First-principles data

| formula | space group | case | theory | result |
|---|---|---|---|---|
| rhombohedral Fe₃Ni | R3̄m | - | G₀W₀@PBEsol | electron lifetime at 2 eV (G0W0 on PBEsol) 3.2 fs; PBEsol+G₀W₀ inelastic mean free path (IMFP) of 2 eV electrons 1.1 nm; PBEsol+G₀W₀ inelastic mean free path (IMFP) of 5 eV electrons 1.1 nm; quasihole lifetime at 2 eV from one-shot GW on top of PBEsol 2.9 fs; hot-hole inelastic scattering length at 2 eV by G0W0 starting from PBEsol 0.6 nm; PBEsol-based G₀W₀ electron inelastic mean free path ratio (majority over minority spin) at 2 eV 23.0 |
| cubic Mn₃Fe₄Co₈Ga | Pm3̄m | start: PBEsol | G₀W₀@PBEsol | electron lifetime at 2 eV (G0W0 on PBEsol) 4.1 fs; PBEsol+G₀W₀ inelastic mean free path (IMFP) of 2 eV electrons 1.2 nm; quasihole lifetime at 2 eV from one-shot GW on top of PBEsol 4.5 fs; hot-hole inelastic scattering length at 2 eV by G0W0 starting from PBEsol 0.5 nm; PBEsol+G₀W₀ inelastic mean free path (IMFP) of 5 eV electrons 1.0 nm; PBEsol-based G₀W₀ electron inelastic mean free path ratio (majority over minority spin) at 2 eV 23.1 |
| tetragonal ordered Mg₀.₅Cd₀.₅In | P4/mmm | start: PBEsol | G₀W₀@PBEsol | electron lifetime at 2 eV (G0W0 on PBEsol) 11.3 fs; PBEsol+G₀W₀ inelastic mean free path (IMFP) of 2 eV electrons 16.5 nm; quasihole lifetime at 2 eV from one-shot GW on top of PBEsol 8.7 fs; hot-hole inelastic scattering length at 2 eV by G0W0 starting from PBEsol 11.6 nm; PBEsol+G₀W₀ inelastic mean free path (IMFP) of 5 eV electrons 3.5 nm |
| monoclinic NaMg₂Bi₂ | C2/m | start: PBEsol | G₀W₀@PBEsol | electron lifetime at 2 eV (G0W0 on PBEsol) 16.3 fs; PBEsol+G₀W₀ inelastic mean free path (IMFP) of 2 eV electrons 9.2 nm; quasihole lifetime at 2 eV from one-shot GW on top of PBEsol 5.6 fs; hot-hole inelastic scattering length at 2 eV by G0W0 starting from PBEsol 2.7 nm; PBEsol+G₀W₀ inelastic mean free path (IMFP) of 5 eV electrons 1.9 nm |
| tetragonal PtZn₄ | I4/m | start: PBEsol | G₀W₀@PBEsol | electron lifetime at 2 eV (G0W0 on PBEsol) 14.6 fs; PBEsol+G₀W₀ inelastic mean free path (IMFP) of 2 eV electrons 15.4 nm; quasihole lifetime at 2 eV from one-shot GW on top of PBEsol 12.8 fs; hot-hole inelastic scattering length at 2 eV by G0W0 starting from PBEsol 7.9 nm; PBEsol+G₀W₀ inelastic mean free path (IMFP) of 5 eV electrons 3.8 nm |
| rhombohedral Sc₃S₄ | R3̄m | start: PBEsol | G₀W₀@PBEsol | electron lifetime at 2 eV (G0W0 on PBEsol) 2.2 fs; PBEsol+G₀W₀ inelastic mean free path (IMFP) of 2 eV electrons 0.4 nm; quasihole lifetime at 2 eV from one-shot GW on top of PBEsol 14.8 fs; hot-hole inelastic scattering length at 2 eV by G0W0 starting from PBEsol 2.2 nm; PBEsol+G₀W₀ inelastic mean free path (IMFP) of 5 eV electrons 0.6 nm |
| monoclinic Sc₃Se₂S₂ | C2/m | start: PBEsol | G₀W₀@PBEsol | electron lifetime at 2 eV (G0W0 on PBEsol) 1.9 fs; PBEsol+G₀W₀ inelastic mean free path (IMFP) of 2 eV electrons 0.3 nm; quasihole lifetime at 2 eV from one-shot GW on top of PBEsol 17.9 fs; hot-hole inelastic scattering length at 2 eV by G0W0 starting from PBEsol 5.6 nm; PBEsol+G₀W₀ inelastic mean free path (IMFP) of 5 eV electrons 0.9 nm |
| monoclinic TiNbS₄ | P2/m | start: PBEsol | G₀W₀@PBEsol | electron lifetime at 2 eV (G0W0 on PBEsol) 1.8 fs; PBEsol+G₀W₀ inelastic mean free path (IMFP) of 2 eV electrons 0.3 nm; quasihole lifetime at 2 eV from one-shot GW on top of PBEsol 5.6 fs; hot-hole inelastic scattering length at 2 eV by G0W0 starting from PBEsol 2.6 nm; PBEsol+G₀W₀ inelastic mean free path (IMFP) of 5 eV electrons 0.5 nm |
| D03 Fe₃Co | Fm3̄m | - | G₀W₀@PBEsol | electron lifetime at 2 eV (G0W0 on PBEsol) 4.2 fs; PBEsol+G₀W₀ inelastic mean free path (IMFP) of 2 eV electrons 1.1 nm; PBEsol+G₀W₀ inelastic mean free path (IMFP) of 5 eV electrons 1.1 nm; quasihole lifetime at 2 eV from one-shot GW on top of PBEsol 4.3 fs; hot-hole inelastic scattering length at 2 eV by G0W0 starting from PBEsol 0.9 nm; PBEsol-based G₀W₀ electron inelastic mean free path ratio (majority over minority spin) at 2 eV 23.5 |
| rhombohedral NaMnTe₂ | R3̄m | - | G₀W₀@PBEsol | electron lifetime at 2 eV (G0W0 on PBEsol) 2.1 fs; PBEsol+G₀W₀ inelastic mean free path (IMFP) of 2 eV electrons 0.5 nm; PBEsol+G₀W₀ inelastic mean free path (IMFP) of 5 eV electrons 1.1 nm; quasihole lifetime at 2 eV from one-shot GW on top of PBEsol 2.9 fs; hot-hole inelastic scattering length at 2 eV by G0W0 starting from PBEsol 0.9 nm; PBEsol-based G₀W₀ electron inelastic mean free path ratio (majority over minority spin) at 2 eV 19.4 |
| rhombohedral AgTe₄ | R3̄m | start: PBEsol | G₀W₀@PBEsol | electron lifetime at 2 eV (G0W0 on PBEsol) 4.9 fs; PBEsol+G₀W₀ inelastic mean free path (IMFP) of 2 eV electrons 2.9 nm; quasihole lifetime at 2 eV from one-shot GW on top of PBEsol 5.6 fs; hot-hole inelastic scattering length at 2 eV by G0W0 starting from PBEsol 4.8 nm; PBEsol+G₀W₀ inelastic mean free path (IMFP) of 5 eV electrons 1.9 nm |
| monoclinic Fe₂CoNi | P2/m | - | G₀W₀@PBEsol | electron lifetime at 2 eV (G0W0 on PBEsol) 2.5 fs; PBEsol+G₀W₀ inelastic mean free path (IMFP) of 2 eV electrons 1.6 nm; PBEsol+G₀W₀ inelastic mean free path (IMFP) of 5 eV electrons 1.0 nm; quasihole lifetime at 2 eV from one-shot GW on top of PBEsol 3.8 fs; hot-hole inelastic scattering length at 2 eV by G0W0 starting from PBEsol 0.5 nm; PBEsol-based G₀W₀ electron inelastic mean free path ratio (majority over minority spin) at 2 eV 19.1 |
| monoclinic Mn₃FeNi₆ | Pm | start: PBEsol | G₀W₀@PBEsol | electron lifetime at 2 eV (G0W0 on PBEsol) 3.4 fs; PBEsol+G₀W₀ inelastic mean free path (IMFP) of 2 eV electrons 0.9 nm; quasihole lifetime at 2 eV from one-shot GW on top of PBEsol 2.5 fs; hot-hole inelastic scattering length at 2 eV by G0W0 starting from PBEsol 0.3 nm; PBEsol+G₀W₀ inelastic mean free path (IMFP) of 5 eV electrons 1.0 nm; PBEsol-based G₀W₀ electron inelastic mean free path ratio (majority over minority spin) at 2 eV 31.3 |
| Fe2Zn | Immm | - | G₀W₀@PBEsol | electron lifetime at 2 eV (G0W0 on PBEsol) 2.9 fs; PBEsol+G₀W₀ inelastic mean free path (IMFP) of 2 eV electrons 1.0 nm; PBEsol+G₀W₀ inelastic mean free path (IMFP) of 5 eV electrons 1.3 nm; quasihole lifetime at 2 eV from one-shot GW on top of PBEsol 2.5 fs; hot-hole inelastic scattering length at 2 eV by G0W0 starting from PBEsol 0.4 nm; PBEsol-based G₀W₀ electron inelastic mean free path ratio (majority over minority spin) at 2 eV 18.3 |
| cubic SrVO₃ | Pm3̄m | start: PBEsol | G₀W₀@PBEsol | electron lifetime at 2 eV (G0W0 on PBEsol) 3.1 fs; PBEsol+G₀W₀ inelastic mean free path (IMFP) of 2 eV electrons 1.3 nm; PBEsol+G₀W₀ inelastic mean free path (IMFP) of 5 eV electrons 0.4 nm |
| tetragonal Fe₈Co₃Ga | P4/mmm | start: PBEsol | G₀W₀@PBEsol | electron lifetime at 2 eV (G0W0 on PBEsol) 3.2 fs; PBEsol+G₀W₀ inelastic mean free path (IMFP) of 2 eV electrons 1.0 nm; quasihole lifetime at 2 eV from one-shot GW on top of PBEsol 4.2 fs; hot-hole inelastic scattering length at 2 eV by G0W0 starting from PBEsol 0.5 nm; PBEsol+G₀W₀ inelastic mean free path (IMFP) of 5 eV electrons 0.9 nm; PBEsol-based G₀W₀ electron inelastic mean free path ratio (majority over minority spin) at 2 eV 23.4 |